According to transition-state theory on r2SCAN+rVV10, the reaction [C5H6O2]H* + RuCpEt(CO)2 → [C5H6O2]Ru(C5H5)(CO)2* + C2H6 (RuCpEt(CO)2 = dicarbonyl(cyclopentadienyl)(ethyl)ruthenium) at a full inhibitor layer of acetylacetone (enol) (bound by Hacac → C5H7O2* + ½ H2; 2.5 per nm²) on clean ruthenium (0001) surface (1.57 nm² cell, gas at 10 Pa) (remark: not checked against measurements; an upper limit; with estimated vibrations) has a log10 of the prefactor of the reaction from the adsorbed state in s⁻¹ at 250 °C of 11.1 and a log10[k(250 °C)/s⁻¹] for the adsorbed precursor state reacting of -7.6.